DFT results

Compound; Space group; Theory; Result
YAuSi3; P2/m; r2SCAN; "occupation n_4d per Y atom 2.2; mean energy of the filled yttrium 4d states measured from the Fermi level -3.03 eV; occupation n_5d per Au atom 9.5; mean energy of the filled gold 5d states measured from the Fermi level -6.25 eV; occupation n_3p per Si atom 2.9; mean energy of the filled silicon 3p states measured from the Fermi level -4.18 eV"
Tl3AgTe2; P21/c; r2SCAN+rVV10; "occupation n_6s per Tl atom 1.8; Tl 6s-band center vs. VBM (occupied states) -5.02 eV; occupation n_6p per Tl atom 1.2; occupation n_4d per Ag atom 9.9; Ag 4d-band center vs. VBM (occupied states) -3.98 eV; occupation n_5s per Te atom 1.8"
K4Nb2OS10; Pca21, orthorhombic; r2SCAN+rVV10; "occupation n_3p per K atom 6.0; K 3p-band center vs. VBM (occupied states) -13.26 eV; occupation n_4d per Nb atom 3.6; Nb 4d-band center vs. VBM (occupied states) -3.36 eV; occupation n_2p per O atom 4.7; O 2p-band center vs. VBM (occupied states) -3.73 eV"
FeMoO4F; P4/nmm, tetragonal; r2SCAN+U; "occupation n_2p per F atom 5.7; F 2p-band center vs. VBM (occupied states) -3.18 eV"
Ba-Sr-In-Al compound Ba2Sr3InAl5; P-6m2, hexagonal; r2SCAN; "occupation n_3p per Al atom 2.6; mean energy of the filled aluminum 3p states measured from the Fermi level -2.30 eV"
vanadium chloride (VCl4); P-1, triclinic; r2SCAN+U+rVV10; "occupation n_3d per V atom 3.4; V 3d-band center vs. VBM (occupied states) -3.31 eV; occupation n_3p per Cl atom 5.3; Cl 3p-band center vs. VBM (occupied states) -3.06 eV"
scandium manganese antimonide (ScMnSb2); P4/nmm, tetragonal; r2SCAN; "occupation n_3d per Sc atom 1.9; mean energy of the filled scandium 3d states measured from the Fermi level -2.18 eV; occupation n_3d per Mn atom 5.6; mean energy of the filled manganese 3d states measured from the Fermi level -3.47 eV; occupation n_5s per Sb atom 1.7; mean energy of the filled antimony 5s states measured from the Fermi level -9.83 eV"
europium gallium bromide (EuGa2Br8); C2/m, monoclinic; r2SCAN+rVV10; "occupation n_4p per Br atom 5.3; Br 4p-band center vs. VBM (occupied states) -4.31 eV"
yttrium germanide (Y5Ge4); Cmce, orthorhombic; r2SCAN; "occupation n_4d per Y atom 2.0; mean energy of the filled yttrium 4d states measured from the Fermi level -2.05 eV; occupation n_4s per Ge atom 1.4; mean energy of the filled germanium 4s states measured from the Fermi level -8.10 eV; occupation n_4p per Ge atom 3.2; mean energy of the filled germanium 4p states measured from the Fermi level -1.91 eV"
lanthanum indium telluride (LaInTe2); R3m, rhombohedral; r2SCAN+rVV10; "occupation n_5d per La atom 1.8; occupation n_4f per La atom 0.2; La 4f-band center vs. VBM (occupied states) -1.79 eV; occupation n_5s per In atom 1.9; In 5s-band center vs. VBM (occupied states) -3.76 eV; occupation n_5p per In atom 1.1"
Cr-Ir compound CrIr; Pnma, orthorhombic; r2SCAN; "occupation n_3d per Cr atom 5.0; mean energy of the filled chromium 3d states measured from the Fermi level -2.39 eV; occupation n_5d per Ir atom 7.9; mean energy of the filled iridium 5d states measured from the Fermi level -3.70 eV"
Pd2Zn2In; P4/mbm; r2SCAN; "occupation n_4d per Pd atom 9.5; mean energy of the filled palladium 4d states measured from the Fermi level -3.28 eV; occupation n_3d per Zn atom 10; mean energy of the filled zinc 3d states measured from the Fermi level -7.64 eV; occupation n_5s per In atom 1.2; mean energy of the filled indium 5s states measured from the Fermi level -6.39 eV"
monazite-type BiPO4; -; r2SCAN; "occupation n_2p per O atom 5.0; O 2p-band center vs. VBM (occupied states) -2.82 eV"
palladium bismuth selenide (Pd8Bi2Se); C2/m, monoclinic; r2SCAN; "occupation n_4d per Pd atom 9.4; mean energy of the filled palladium 4d states measured from the Fermi level -2.65 eV; occupation n_6s per Bi atom 1.8; mean energy of the filled bismuth 6s states measured from the Fermi level -11.19 eV; occupation n_6p per Bi atom 3.0; mean energy of the filled bismuth 6p states measured from the Fermi level -4.00 eV"
BaAuAs2; Cmcm; r2SCAN+rVV10; "occupation n_5p per Ba atom 6.0; mean energy of the filled barium 5p states measured from the Fermi level -13.60 eV; occupation n_5d per Au atom 9.6; mean energy of the filled gold 5d states measured from the Fermi level -5.06 eV; occupation n_4s per As atom 1.8; mean energy of the filled arsenic 4s states measured from the Fermi level -10.84 eV"
BaPa(PO4)2; C2/c; r2SCAN; "occupation n_5p per Ba atom 6.0; Ba 5p-band center vs. VBM (occupied states) -13.62 eV; occupation n_6d per Pa atom 1.4; Pa 6d-band center vs. VBM (occupied states) -7.08 eV; occupation n_5f per Pa atom 1.7; Pa 5f-band center vs. VBM (occupied states) -2.06 eV"